Computed values

When diamond (carbon) is calculated with GW (G0W0@PBE), the calculated band gap is 5.49 eV. In experiments on it, the band gap is 5.5 eV (diamond, 300 K).
When Li2CdZnP2 (R3m) (+1% biaxial strain in the (0001) plane) is calculated with WC, the calculated band gap is 0.89 eV.
When In2CN (R-3m) is calculated with r2SCAN, the calculated band gap is 0.00 eV.
We ran r2SCAN on YAl5N6 (P-3m1) (at 12 GPa) and found that its calculated band gap is 0.40 eV.
When ordered Hf0.25Zr0.75N (C2/m) (+0.8% uniaxial strain along [010]) is calculated with LDA (VWN), the calculated band gap is 0.00 eV.
When PbFCl-type zirconium oxysulfide (-2.4% biaxial strain in the (110) plane) is calculated with HSE06, the calculated band gap is 1.62 eV.
We ran HSE06@PBE on GaAlAsSb (Pmm2) (-2% biaxial strain in the (001) plane) and found that its calculated band gap is 0.63 eV.
We ran PBE on Sc2InBN4 (P2/m) and found that its calculated band gap is 0.42 eV.
When NbPtSi2 (Pmmm) is calculated with SCAN, the calculated band gap is 0.00 eV.
When YTaCu2Si4 (P4mm) is calculated with PBE, the calculated band gap is 0.00 eV.
We ran HSE06@PBE on MgAl2O4 (R3m) (-1% biaxial strain in the (0001) plane) and found that its calculated band gap is 6.29 eV.
When ordered CdSe0.5Te0.5 (P3m1) (+3% biaxial strain in the (0001) plane, other dimensions held) is calculated with HSE06, the calculated band gap is 0.81 eV.